Simulation summary

Calculations on ZrN [P63/mmc] (-2% uniaxial strain along [1-100]) with SevenNet-l3i5 (machine-learned potential) yield a frequency of the lowest Γ-point optical mode (negative values denote imaginary frequencies) of 167.9 1/cm.
With GGA-PBEsol, we obtain for γ-silicon nitride a total energy with respect to the P63/m structure of 78.26 meV per atom.